Relaxed structures from a DFT study of the reaction Se-Se + HCl → Se-Cl + H-Se of one molecule with one Se-Se bond in amorphous As2Se3

They can include metastable forms, forms that only their symmetry keeps from distorting, and reference structures, such as a clean host or a free molecule. Many lattices were held, and may come from another functional. Learned potentials proposed many of the starting structures, and made any amorphous part.

A cell of the film with the gas or its products, at a minimum along the reaction's path (42 As, 1 Cl, 1 H and 63 Se atoms), relaxed in r2SCAN+rVV10:
107
Lattice="14.635 -0.0197 0.0833 -0.0248 14.6683 -0.4297 0.09 -0.4382 14.8518" pbc="T T T"
As 2.237 4.936 0.003
As 10.719 9.466 0.089
Se 3.082 14.091 0.505
Se 4.343 5.944 0.636
As 3.481 11.701 0.607
Se 11.94 11.413 0.777
Se 13.813 9.998 1.016
Se 7.136 0.21 1.096
As 8.926 13.312 1.123
As 7.079 10.261 1.161
As 10.049 1.789 1.447
Se 12.832 6.432 1.647
Se 12.051 3.145 1.788
Se 0.187 1.053 1.864
As 10.463 6.387 1.959
Se 5.789 3.072 2.217
Se 1.069 7.789 2.32
Se 10.156 8.783 2.338
As 1.955 14.554 2.593
Se 7.973 11.832 2.775
Se 0.923 12.315 2.766
As 13.414 8.469 2.857
Se 10.252 -0.006 3.093
As 6.925 1.226 3.279
Se 2.592 3.082 3.338
Se 6.827 7.135 3.274
Se 5.308 14.172 3.573
As 13.419 0.754 3.871
As 2.353 9.165 3.871
As 4.662 4.094 4.104
As 12.266 2.929 4.174
Se 10.326 5.843 4.307
Se 14.039 4.531 4.443
As 7.898 5.461 4.639
Se 12.596 11.925 4.606
As 7.582 8.728 4.953
As 0.31 12.198 5.081
Se 3.037 7.235 5.155
As 1.234 3.358 5.338
As 3.934 0.715 5.532
Se 0.284 1.143 5.591
Se 0.796 9.851 5.56
Se 5.662 9.907 5.76
Se 5.36 2.688 5.936
Se 9.488 11.767 6.028
Se 11.281 8.695 6.124
As 9.533 2.597 6.289
Se 8.302 0.475 6.42
Se 7.784 6.915 6.564
Se 4.747 13.605 6.566
As 11.683 11.009 6.657
As 11.912 0.064 6.802
As 3.942 8.602 6.927
As 9.735 13.804 7.347
As 12.73 5.58 7.716
Se 11.301 2.167 7.836
As 12.943 8.03 7.752
Cl 2.2 1.522 7.944
Se 8.357 4.018 7.888
Se 5.146 6.875 8.128
Se 13.375 14.031 8.132
Se 0.39 5.401 8.441
H 2.548 0.308 8.495
As 6.758 2.361 8.635
Se 3.473 13.31 8.581
Se 5.657 10.877 8.896
As 3.556 4.291 9.038
As 7.61 9.475 9.109
As 7.267 13.782 9.239
Se 11.725 6.892 9.472
As 9.338 11.23 9.683
Se 3.483 6.559 9.882
As 11.763 13.912 9.949
Se 5.714 4.014 10.065
As 5.045 0.136 10.196
As 14.617 3.701 10.226
Se 8.103 1.304 10.323
Se 1.978 9.815 10.284
As 12.669 10.469 10.553
Se 2.252 3.102 10.758
Se 7.805 6.518 10.966
Se 6.879 8.692 11.235
Se 5.199 11.289 11.184
Se 8.246 12.772 11.188
As 0.518 8.067 11.259
Se 10.444 9.843 11.268
Se 12.35 1.325 11.433
Se 13.058 12.641 11.506
Se 10.244 4.607 11.795
As 3.591 9.588 12.025
Se 14.377 4.879 12.35
Se 4.675 -0.199 12.524
As 2.083 5.44 12.522
Se 13.547 9.408 12.499
As 4.417 2.2 12.716
As 10.384 1.431 12.825
As 9.276 6.582 12.824
Se 1.546 7.685 13.404
Se 2.424 11.232 13.353
As 5.852 5.102 13.52
Se 6.514 2.799 13.747
Se 11.095 3.56 13.735
Se 8.72 10 14.182
Se 2.774 2.175 14.49
Se 5.777 11.113 14.464
Se 11.176 0.003 14.589
Se 7.791 5.935 14.648

A cell of the film with the gas or its products, at a minimum along the reaction's path (42 As, 1 Cl, 1 H and 63 Se atoms), relaxed in r2SCAN+rVV10:
107
Lattice="14.635 -0.0197 0.0833 -0.0248 14.6683 -0.4297 0.09 -0.4382 14.8518" pbc="T T T"
As 2.006 4.962 -0.069
As 10.516 9.583 -0.056
Se 5.645 12.072 -0.097
Se 4.221 5.767 0.491
Se 11.931 11.438 0.457
Se 13.708 9.902 0.815
As 3.416 11.728 0.769
Se 2.714 14.045 0.773
Se 7.647 0.483 1.183
As 7.065 10.668 1.308
As 9.335 13.497 1.278
Se 12.676 6.415 1.559
As 10.277 6.537 1.604
As 10.489 1.993 1.853
Se 12.623 3.081 2.145
Se 5.946 3.159 2.199
Se 0.915 7.852 2.171
Se 10.047 8.869 2.232
Se 0.487 12.172 2.481
Se 0.244 1.098 2.699
As 13.222 8.483 2.718
Se 8.223 12.102 2.895
Se 6.634 7.321 2.996
As 1.846 14.134 3.014
Se 10.769 0.04 3.281
As 7.11 1.39 3.363
Se 5.392 14.382 3.422
Se 2.72 3.179 3.457
Se 9.976 5.502 3.757
As 2.003 9.331 3.766
Se 11.833 11.404 3.911
As 4.809 4.202 4.069
As 7.579 5.565 4.361
As 12.624 3.424 4.523
Se 14.361 5.093 4.5
As 7.436 8.866 4.704
As 14.051 11.937 4.684
As 13.818 1.266 4.931
Se 2.939 7.468 5.016
As 1.649 4.117 5.439
Se 0.275 9.779 5.362
As 4.115 0.798 5.562
Se 5.616 10.123 5.644
Se 5.558 2.753 5.884
Se 11.055 8.434 5.974
As 9.772 2.256 6.059
As 11.425 10.782 6.214
Se 7.703 7.051 6.274
Se 8.415 0.264 6.372
Se 0.793 2.109 6.398
Se 9.14 11.473 6.449
Cl 1.286 13.42 6.522
Se 5.12 13.838 6.645
As 11.879 14.157 6.612
As 3.849 8.874 6.752
H 2.094 13.939 7.441
Se 8.678 3.899 7.509
Se 11.518 1.792 7.642
As 12.727 5.592 7.601
As 9.585 13.604 7.555
As 12.718 8.031 7.676
Se 5.139 7.214 7.959
Se 0.401 5.577 8.268
As 3.864 4.503 8.361
As 7.061 2.388 8.499
Se 3.829 13.636 8.617
Se 13.211 13.695 8.551
Se 5.691 10.909 9.115
As 7.642 9.511 9.339
Se 11.587 6.781 9.37
Se 2.496 2.79 9.474
As 0.203 3.517 9.497
Se 3.486 6.567 9.587
As 7.293 14.016 9.637
Se 5.875 4.169 9.675
As 9.258 11.32 10.037
Se 8.39 1.521 10.327
Se 2.126 9.829 10.321
As 11.587 13.99 10.305
As 5.071 0.438 10.522
As 12.578 10.565 10.692
As 0.556 8.05 10.978
Se 7.997 6.431 11.194
Se 6.833 8.493 11.356
Se 10.406 9.785 11.447
Se 5.228 11.307 11.401
Se 12.458 1.4 11.602
Se 8.209 12.926 11.566
Se 14.628 4.175 11.915
Se 12.854 12.646 11.856
As 3.622 9.582 12.158
As 2.147 5.099 12.303
Se 10.852 5.255 12.362
Se 13.619 9.265 12.406
Se 3.879 -0.321 12.455
As 3.533 2.067 12.737
As 10.593 1.792 13.082
Se 1.496 7.318 13.064
As 9.025 6.527 13.348
As 5.734 4.754 13.411
Se 5.798 2.362 13.512
Se 2.337 11.121 13.523
Se 11.555 3.792 14.044
Se 8.56 10.317 14.221
Se 7.792 4.854 14.637
Se 2.217 2.134 14.737
Se 11.476 0.359 14.803

A cell of the film with the gas or its products, at a minimum along the reaction's path (42 As, 1 Cl, 1 H and 63 Se atoms), relaxed in r2SCAN+rVV10:
107
Lattice="14.635 -0.0197 0.0833 -0.0248 14.6683 -0.4297 0.09 -0.4382 14.8518" pbc="T T T"
Se 5.53 12.116 -0.123
Se 2.928 2.622 -0.017
As 2.215 4.9 -0.005
As 10.489 9.704 0.061
Se 11.961 11.551 0.44
Se 4.206 6.214 0.465
Se 2.305 13.676 0.528
Se 13.753 10.049 0.705
As 3.33 11.507 0.703
Se 7.882 0.813 0.786
As 9.377 13.717 1.182
As 7.05 10.851 1.313
As 10.696 2.097 1.694
Se 12.735 6.663 1.881
As 10.324 6.823 1.893
Se 12.766 3.277 2.135
Se 6.244 3.774 2.108
Se 1.02 8.053 2.308
Se 10.135 9.204 2.411
Se 0.336 1.119 2.551
Se 5.192 0.304 2.692
As 13.381 8.826 2.774
Se 8.09 12.475 2.79
As 1.849 14.078 2.842
As 7.156 1.684 2.962
Se 0.449 12.117 2.99
Se 6.838 7.376 3.188
Se 10.662 0.266 3.308
Se 2.798 3.658 3.374
Se 10.156 5.743 4.033
As 2.187 9.388 3.977
As 4.993 4.437 4.102
As 12.712 3.357 4.528
As 7.755 5.631 4.573
As 3.955 1.024 4.681
Se 14.374 5.092 4.657
Se 5.022 13.64 4.742
As 14.004 1.209 4.83
Se 12.337 11.847 4.793
As 7.577 8.915 4.937
Se 3.129 7.395 4.981
As 0.022 12.061 5.35
As 1.734 4.18 5.519
Se 5.581 2.625 5.587
Se 0.607 9.721 5.762
Se 5.675 10.068 5.83
Se 11.137 8.581 6.104
Se 9.221 11.663 6.198
Se 8.268 0.411 6.339
Se 0.988 2.016 6.299
As 9.521 2.522 6.283
Se 7.797 7.106 6.523
As 11.754 -0.104 6.842
As 11.406 10.868 6.792
Cl 4.198 13.185 6.846
As 3.983 8.649 6.859
As 9.546 13.754 7.432
As 12.535 5.478 7.656
Se 8.264 3.932 7.822
As 12.739 7.911 7.785
Se 11.234 2.046 7.881
Se 5.205 6.872 7.973
Se 13.28 13.868 8.125
Se 0.197 5.308 8.365
As 3.594 4.181 8.458
As 6.679 2.258 8.572
H 2.344 13.794 8.753
As 7.455 9.502 9.158
Se 5.482 10.898 9.161
As 6.953 13.692 9.325
Se 3.249 6.402 9.36
Se 11.486 6.704 9.436
Se 2.242 2.643 9.784
As 14.587 3.341 9.844
As 9.215 11.22 9.776
Se 5.505 3.914 9.888
Se 2.827 13.176 10.005
As 11.718 13.754 9.986
Se 7.896 1.222 10.342
Se 2.095 9.562 10.324
As 4.734 -0.003 10.481
As 12.532 10.31 10.513
Se 7.78 6.388 10.754
As 0.499 7.823 11.036
Se 8.083 12.77 11.244
Se 6.876 8.543 11.269
Se 10.311 9.777 11.335
Se 12.358 1.173 11.422
Se 5.248 11.059 11.518
Se 13.051 12.451 11.488
Se 10.05 4.352 11.772
Se 14.505 4.142 12.159
As 3.611 9.295 12.153
Se 13.498 9.098 12.336
As 2.101 4.987 12.363
As 9.266 6.481 12.602
As 4.333 2.237 12.814
Se 5.044 -0.049 12.851
As 10.566 1.272 13.039
Se 1.473 7.204 13.141
As 5.73 5.408 13.34
Se 6.455 3.135 13.531
Se 2.25 10.779 13.477
Se 11.157 3.508 13.68
Se 8.56 10.444 14.243
Se 7.695 6.216 14.461
Se 11.855 0.326 14.834

A cell of the film after the reaction (42 As, 1 Cl, 1 H and 63 Se atoms), relaxed in r2SCAN+rVV10:
107
Lattice="14.635 -0.0197 0.0833 -0.0248 14.6683 -0.4297 0.09 -0.4382 14.8518" pbc="T T T"
Se 5.508 12.09 -0.139
Se 2.902 2.615 0.005
As 2.184 4.892 -0.004
As 10.475 9.682 0.072
Se 4.17 6.215 0.462
Se 11.939 11.536 0.453
Se 2.268 13.644 0.471
Se 13.737 10.039 0.71
As 3.304 11.482 0.674
Se 7.844 0.768 0.792
As 9.338 13.675 1.198
As 7.012 10.813 1.303
As 10.625 2.061 1.729
Se 12.721 6.656 1.897
As 10.31 6.798 1.94
Se 12.69 3.262 2.152
Se 6.263 3.773 2.152
Se 1.007 8.047 2.315
Se 10.115 9.187 2.422
Se 0.337 1.133 2.512
Se 5.153 0.298 2.685
As 13.371 8.823 2.783
Se 8.037 12.431 2.796
As 1.855 14.092 2.784
As 7.13 1.646 2.97
Se 0.45 12.135 2.986
Se 6.851 7.337 3.23
Se 10.614 0.224 3.334
Se 2.819 3.63 3.402
As 2.184 9.385 3.975
Se 10.176 5.757 4.102
As 5.005 4.404 4.151
As 12.698 3.322 4.544
Se 14.376 5.049 4.604
As 7.776 5.609 4.63
As 3.955 0.984 4.704
As 13.989 1.171 4.787
Se 12.35 11.886 4.813
Se 5.002 13.591 4.772
Se 3.113 7.385 4.977
As 7.584 8.894 4.965
As 0.043 12.089 5.35
As 1.71 4.143 5.528
Se 5.6 2.573 5.608
Se 0.615 9.746 5.766
Se 5.672 10.048 5.831
Se 11.14 8.604 6.069
Se 9.235 11.682 6.195
Se 0.948 1.973 6.285
Se 8.269 0.423 6.385
As 9.524 2.533 6.351
Se 7.798 7.102 6.572
As 11.415 10.879 6.797
As 11.772 -0.072 6.891
As 3.977 8.629 6.859
Cl 4.161 13.167 6.857
As 9.563 13.756 7.454
As 12.486 5.467 7.619
As 12.717 7.9 7.759
Se 8.251 3.938 7.879
Se 11.214 2.049 7.971
Se 5.191 6.847 7.972
Se 13.289 13.873 8.169
Se 0.146 5.281 8.337
As 3.576 4.145 8.448
As 6.667 2.26 8.621
H 2.284 13.894 8.842
Se 5.488 10.881 9.142
As 7.466 9.495 9.159
Se 3.197 6.372 9.313
Se 11.433 6.698 9.39
As 6.954 13.706 9.356
Se 2.201 2.623 9.774
As 14.548 3.326 9.837
As 9.21 11.223 9.789
Se 5.465 3.913 9.915
Se 2.836 13.146 9.992
As 11.727 13.758 10.032
Se 2.088 9.528 10.293
Se 7.881 1.229 10.397
As 4.727 -0.016 10.517
As 12.535 10.304 10.516
Se 7.773 6.372 10.777
As 0.493 7.795 11.018
Se 6.871 8.531 11.264
Se 10.312 9.77 11.335
Se 8.073 12.759 11.269
Se 12.381 1.163 11.492
Se 5.227 11.049 11.495
Se 13.056 12.434 11.517
Se 10.063 4.363 11.813
Se 14.474 4.148 12.147
As 3.606 9.271 12.124
Se 13.492 9.066 12.324
As 2.081 4.96 12.359
As 9.244 6.483 12.637
As 4.303 2.218 12.835
Se 5.029 -0.062 12.887
As 10.549 1.275 13.064
Se 1.478 7.189 13.121
As 5.705 5.403 13.35
Se 2.229 10.741 13.448
Se 6.421 3.128 13.55
Se 11.129 3.506 13.739
Se 8.544 10.415 14.248
Se 7.668 6.2 14.486
Se 11.792 0.296 14.87

A cell of the film after the reaction (42 As, 1 Cl, 1 H and 63 Se atoms), relaxed in r2SCAN+rVV10:
107
Lattice="14.5359 -0.3876 0.4641 -0.3827 14.5631 0.4318 0.491 0.4593 14.5734" pbc="T T T"
Se 4.503 5.918 0.339
As 1.55 10.372 0.47
As 11.382 2.21 0.634
Se 13.32 3.653 0.611
Se 1.352 1.608 0.717
As 2.349 14.191 0.847
As 7.184 1.04 1.027
Se 1.407 8.021 1.099
Se 11.488 6.875 1.363
As 6.438 11.96 1.513
Se 8.683 12.876 1.518
Se 5.761 2.84 1.812
As 5.906 8.462 2.11
As 12.753 8.76 2.252
Se 2.984 11.039 2.329
As 8.927 3.796 2.441
As 12.786 5.119 2.448
Se 1.879 4.802 2.561
Se 10.838 10.224 2.597
Se 5.411 13.91 2.561
As 4.217 5.435 2.699
Se 7.573 6.836 2.749
Se 8.8 1.403 2.786
As 12.548 11.988 2.81
As 2.14 2.365 2.863
Se 6.614 10.418 3.389
Se 4.019 7.729 3.465
Se 11.122 3.802 3.589
Se 11.514 13.927 3.732
As 1.228 10.894 3.986
Se 0.629 13.216 4.406
Se 13.406 8.075 4.48
Se 14.611 1.81 4.559
Cl 6.392 3.298 4.789
As 6.837 6.472 5.092
As 11.368 7.143 5.341
As 0.883 4.058 5.478
Se 8.211 8.374 5.624
As 4.954 12.499 5.563
Se 9.31 11.359 5.685
Se 6.855 14.016 5.735
Se 2.713 10.385 5.833
Se 3.062 3.108 6.032
Se 7.948 4.528 6.037
Se 10.214 0.339 6.104
As 12.05 14.002 6.098
Se 12.351 5.109 6.225
As 11.547 11.605 6.507
Se 1.034 7.059 6.569
As 1.325 13.775 6.617
Se 3.659 14.258 6.618
Se 4.456 6.16 6.99
Se 10.605 2.338 7.239
Se 5.905 11.09 7.341
As 7.887 12.502 7.294
Se 11.35 8.399 7.413
As 1.749 11.585 7.671
Se 14.228 9.984 7.845
As 8.989 8.234 7.903
Se 5.423 2.42 8.135
Se 14.38 3.302 8.096
Se 9.135 5.812 8.081
As 13.658 5.611 8.177
As 2.512 6.613 8.378
As 3.1 3.14 8.465
As 5.667 7.571 8.563
H 7.84 5.701 8.816
Se 11.231 12.106 8.834
Se 3.577 8.788 8.882
Se 1.653 1.212 9.037
As 10.394 1.861 9.617
Se 7.049 14.343 9.603
As 12.838 10.461 9.733
Se 11.393 4.044 10.007
Se 5.612 5.645 10.016
As 6.366 1.69 10.209
As 7.913 10.922 10.154
Se 8.397 3.067 10.281
Se 0.406 4.554 10.934
As 1.72 9.501 10.968
Se 14.264 12.004 10.975
As 0.999 2.212 11.177
Se 9.865 10.164 11.366
Se 6.448 9.47 11.483
As 7.132 12.937 11.534
As 3.872 0.484 11.631
Se 3.235 11.342 11.6
Se 3.256 2.851 11.69
Se 8.871 6.672 11.71
Se 12.398 13.115 11.884
Se 2.707 7.629 12.039
As 12.622 4.166 12.105
As 6.534 6.249 12.162
Se 9.156 13.872 12.435
Se 6.699 3.945 12.796
As 8.409 8.794 12.765
Se 12.246 1.951 12.909
Se 14.493 9.201 13.179
Se 1.615 14.162 13.381
Se 5.221 0.563 13.637
As 0.883 7.593 13.673
Se 4.033 10.671 13.666
As 12.005 11.823 13.907
As 9.479 12.109 14.028
As 4.921 3.968 14.45
Se 10.143 4.289 14.716
Se 12.849 13.603 15.265

A cell of the film with the gas or its products, at a minimum along the reaction's path (42 As, 1 Cl, 1 H and 63 Se atoms), relaxed in r2SCAN+rVV10:
107
Lattice="14.9012 -0.2211 -0.0206 -0.2177 14.3998 -0.0265 -0.032 -0.0269 14.0221" pbc="T T T"
Se 13.068 8.637 0.01
Se 1.815 11.862 0.041
As 10.92 9.827 0.215
As 12.392 3.808 0.373
As 4.632 1.145 0.529
As 1.937 3.981 0.56
As 5.537 6.264 0.557
As 1.123 0.382 0.909
Se 1.203 6.286 1.126
As 9.327 5.434 1.243
Se 4.139 3.423 1.715
Se 13.708 12.033 1.675
Se 0.488 2.638 1.874
Se 6.356 10.697 1.918
Se 8.391 2.532 2.333
Se 9.495 7.609 2.337
As 3.979 10.474 2.373
As 8.702 12.63 2.447
Se 10.852 13.83 2.651
Se 3.235 14.285 2.655
As 14.714 10.124 2.792
As 6.683 0.98 2.967
As 7.184 7.553 3.013
Se 12.543 9.115 3.06
As 12.931 6.713 3.241
Se 0.457 6.896 3.296
As 10.589 2.722 3.386
Se 4.035 8.309 3.436
As 3.353 1.985 3.688
Se 9.305 10.74 3.872
As 7.081 9.833 4.039
H 1.761 5.201 4.161
Se 7.431 13.62 4.222
Se 14.81 0.208 4.291
Cl 3.057 5.076 4.28
Se 13.653 3.582 4.465
Se 3.719 11.531 4.537
Se 10.877 0.676 4.662
Se 5.541 2.037 4.801
Se 0.142 11.407 4.955
As 13.191 12.749 4.977
Se 10.075 4.274 5.142
As 7.439 6.127 5.088
Se 12.767 6.837 5.635
As 4.062 9.392 5.624
As 13.853 1.657 5.909
As 12.286 4.562 6.16
Se 5.383 6.601 6.211
Se 8.894 7.697 6.283
Se 1.772 8.908 6.261
Se 11.934 9.945 6.622
Se 1.169 2.425 6.893
Se 2.443 13.571 6.923
As 8.569 1.002 7.083
As 5.047 4.354 7.172
Se 1.997 5.516 7.328
Se 13.215 13.307 7.334
Se 5.75 11.837 7.439
Se 9.182 13.128 7.429
Se 7.397 3.948 7.614
As 13.706 10.962 7.937
Se 10.407 2.217 8.076
As 7.436 8.208 8.143
As 2.082 7.731 8.349
As 0.477 4.084 8.513
As 3.952 12.796 8.645
As 1.343 0.193 8.68
As 11.111 9.096 8.724
Se 7.015 0.771 8.934
Se 14.66 7.74 8.901
Se 8.873 10.019 8.883
As 7.407 12.823 8.991
As 2.556 10.853 9.32
Se 4.733 5.029 9.451
Se 3.151 1.596 9.584
As 7.074 4.635 9.929
Se 12.336 10.802 9.933
As 10.873 0.902 10.047
Se 13.233 1.42 10.018
Se 8.156 6.796 9.973
Se 0.905 12.408 10.124
Se 1.589 3.106 10.457
As 12.637 3.697 10.633
As 0.271 8.861 11.123
Se 4.013 10.6 11.256
As 10.393 2.908 11.512
As 4.024 7.56 11.713
As 9.345 12.149 11.782
As 6.452 -0.116 11.919
Se 1.664 7.023 11.916
Se 13.14 7.64 11.883
As 3.11 12.684 12.246
Se 9.832 8.874 12.295
Se 13.947 3.997 12.61
Se 4.455 5.294 12.57
Se 6.065 2.097 12.699
Se 8.028 10.317 12.706
Se 8.398 14.068 12.918
Se 14.26 -0.165 13.145
Se 2.566 1.168 13.207
As 14.323 11.873 13.325
Se 11.139 12.141 13.43
Se 11.1 1.92 13.566
Se 10.986 5.603 13.568
Se 7.622 5.697 13.556
Se 5.111 12.939 13.664
Se 4.897 8.484 13.781

A cell of the film with the gas or its products, at a minimum along the reaction's path (42 As, 1 Cl, 1 H and 63 Se atoms), relaxed in r2SCAN+rVV10:
107
Lattice="14.9012 -0.2211 -0.0206 -0.2177 14.3998 -0.0265 -0.032 -0.0269 14.0221" pbc="T T T"
Se 13.034 8.611 -0.008
Se 1.802 11.848 0.044
As 10.893 9.81 0.21
As 12.355 3.821 0.359
As 4.595 1.164 0.512
As 1.868 3.988 0.546
As 5.476 6.286 0.574
As 1.104 0.38 0.926
As 9.276 5.419 1.249
Se 1.141 6.264 1.163
Se 4.128 3.424 1.658
Se 13.715 11.992 1.674
Se 0.468 2.63 1.891
Se 6.374 10.682 1.91
Se 8.456 2.369 2.224
Se 9.444 7.604 2.336
As 3.989 10.585 2.356
As 8.7 12.606 2.45
Se 10.869 13.766 2.676
Se 3.216 14.328 2.69
As 14.691 10.06 2.784
As 6.672 0.955 2.935
As 7.141 7.555 3.013
Se 12.504 9.103 3.044
As 12.864 6.686 3.174
As 10.6 2.639 3.372
Se 0.356 6.713 3.356
Se 3.902 8.398 3.35
As 3.38 2.046 3.684
Se 9.289 10.721 3.888
As 7.059 9.834 4.049
Cl 3.051 5.173 4.104
Se 7.412 13.599 4.212
Se 14.805 0.186 4.3
Se 13.602 3.536 4.491
Se 3.759 11.592 4.546
Se 10.878 0.613 4.683
Se 5.59 2.099 4.754
H 4.038 5.758 4.806
Se 0.15 11.366 4.934
As 13.203 12.712 4.969
Se 9.999 4.201 5.084
As 7.405 6.101 5.069
Se 12.671 6.795 5.574
As 4.044 9.411 5.57
As 13.825 1.617 5.926
As 12.196 4.531 6.138
Se 5.323 6.573 6.197
Se 1.769 8.908 6.25
Se 8.836 7.665 6.276
Se 11.948 9.905 6.614
Se 1.159 2.412 6.866
Se 2.448 13.569 6.927
As 8.554 0.959 7.07
As 5.029 4.318 7.222
Se 2.006 5.518 7.266
Se 13.224 13.263 7.331
Se 9.159 13.088 7.427
Se 5.725 11.774 7.476
Se 7.385 3.92 7.609
As 13.719 10.928 7.93
Se 10.383 2.189 8.067
As 7.464 8.134 8.218
As 2.082 7.716 8.33
As 0.485 4.095 8.463
As 1.335 0.2 8.668
As 11.13 9.05 8.712
As 3.929 12.764 8.663
Se 6.992 0.735 8.92
Se 14.652 7.687 8.874
Se 8.878 9.969 8.877
As 7.389 12.792 9
As 2.506 10.84 9.325
Se 4.766 5.045 9.482
Se 3.138 1.606 9.581
As 7.104 4.581 9.938
Se 12.334 10.764 9.922
As 10.869 0.886 10.042
Se 13.226 1.422 10.012
Se 8.266 6.699 9.989
Se 0.879 12.419 10.13
Se 1.581 3.136 10.427
As 12.619 3.699 10.618
As 0.222 8.845 11.094
Se 3.978 10.568 11.246
As 10.377 2.896 11.495
As 3.973 7.571 11.721
As 9.326 12.136 11.779
Se 1.616 7.037 11.942
Se 13.093 7.616 11.863
As 6.212 14.261 11.897
Se 9.8 8.859 12.292
As 3.107 12.662 12.255
Se 13.916 4.017 12.601
Se 4.395 5.303 12.6
Se 6.037 2.085 12.692
Se 7.998 10.307 12.692
Se 8.383 14.058 12.911
Se 14.223 -0.178 13.182
Se 2.528 1.146 13.197
As 14.318 11.86 13.323
Se 11.117 12.122 13.428
Se 11.092 1.915 13.549
Se 10.917 5.592 13.553
Se 7.555 5.679 13.575
Se 5.113 12.905 13.658
Se 4.861 8.505 13.775

A cell of the film after the reaction (42 As, 1 Cl, 1 H and 63 Se atoms), relaxed in r2SCAN+rVV10:
107
Lattice="14.9012 -0.2211 -0.0206 -0.2177 14.3998 -0.0265 -0.032 -0.0269 14.0221" pbc="T T T"
Se 1.823 11.811 0.033
Se 12.958 8.768 0.065
As 10.832 9.983 0.097
As 2.376 3.792 0.457
As 5.661 6.111 0.514
As 4.782 0.933 0.61
As 12.407 3.595 0.594
As 1.212 0.348 0.912
As 9.336 5.469 1.338
Se 2.201 6.002 1.488
Se 13.718 12.077 1.621
Se 0.771 2.631 1.833
Se 4.426 3.267 1.77
Se 6.3 10.783 1.963
Se 9.292 7.781 2.113
Se 14.112 6.426 2.383
Se 8.426 2.6 2.524
As 3.93 10.681 2.465
As 8.716 12.618 2.573
As 14.535 10.099 2.792
Se 10.865 13.826 2.807
Se 3.238 14.244 2.773
As 7.039 7.567 2.883
As 6.754 0.985 3.101
Se 12.246 9.479 3.192
Se 3.866 8.45 3.394
As 10.645 2.781 3.526
Cl 2.323 5.4 3.625
H 0.052 6.579 3.613
As 12.152 7.094 3.641
As 3.417 1.984 3.732
Se 9.186 10.682 3.997
As 6.956 9.788 4.054
Se 14.81 0.223 4.292
Se 7.464 13.608 4.344
Se 13.76 3.615 4.457
Se 3.813 11.586 4.697
Se 10.909 0.713 4.793
As 7.428 6.024 4.856
Se 0.204 11.428 4.88
Se 5.551 1.931 4.951
As 13.245 12.752 5.032
Se 10.217 4.404 5.252
Se 5.183 6.256 5.615
As 3.982 9.356 5.657
As 13.89 1.699 5.907
Se 12.927 6.92 5.937
Se 8.745 7.695 6.096
As 12.469 4.61 6.219
Se 1.675 8.894 6.276
Se 11.938 9.993 6.599
Se 1.234 2.375 6.905
Se 2.465 13.559 6.976
As 8.618 1.04 7.121
As 5.005 4.278 7.069
Se 2.051 5.499 7.176
Se 7.386 3.932 7.415
Se 13.33 13.286 7.403
Se 5.779 11.804 7.485
Se 9.241 13.176 7.52
As 13.721 10.926 7.974
Se 10.41 2.321 8.12
As 7.441 8.073 8.101
As 2.159 7.675 8.297
As 0.567 4.095 8.461
As 11.088 9.04 8.641
As 1.382 0.201 8.728
Se 8.816 9.95 8.725
As 3.961 12.733 8.69
Se 6.989 0.797 8.914
As 7.41 12.865 9.017
Se -0.1 7.743 9.147
Se 4.854 5.287 9.25
As 2.548 10.783 9.316
Se 3.215 1.611 9.603
As 7.121 4.61 9.744
Se 8.385 6.665 9.81
Se 12.295 10.703 9.927
Se 13.32 1.573 10.011
As 10.96 1.036 10.088
Se 0.919 12.344 10.146
Se 1.716 3.206 10.43
As 12.818 3.806 10.852
As 0.386 8.703 11.346
Se 3.984 10.474 11.255
As 10.507 3.027 11.573
As 9.338 12.15 11.594
As 4.004 7.423 11.805
As 6.205 14.257 11.837
Se 13.18 7.587 12.047
Se 9.792 8.886 12.231
As 3.138 12.58 12.227
Se 1.69 6.907 12.373
Se 4.644 5.164 12.472
Se 7.997 10.363 12.574
Se 8.402 14.056 12.745
Se 6.172 2.018 12.848
Se 14.049 3.8 12.903
Se 14.363 -0.128 13.118
Se 2.751 1.034 13.235
Se 11.157 12.215 13.214
As 14.355 11.895 13.285
Se 7.747 5.509 13.529
Se 11.035 1.874 13.591
Se 5.196 12.785 13.58
Se 5.059 8.351 13.774
Se 11.195 5.562 13.875
